Calculated properties

We ran r²SCAN molecular dynamics on the recoil ejection of AlF2 from the surface of rearranged form of amorphous Al2O3 with OH, then modified (added HF: 5.4 per nm²) (kick along the outward normal to the group AlF2 as a whole, which has 2 Al-O and 1 Al-F bonds to the surface and whose Al lies 1.29 Å below the highest atom, 1.11 nm² cell at 0 K) (remark: not checked against measurements; may be off, as the trajectory didn't conserve energy well; a learned potential made the glass) and found that its outward kinetic energy left to the AlF3(OH2) once it has escaped (estimated after a recoil of 10.2 eV) is 0.34 eV.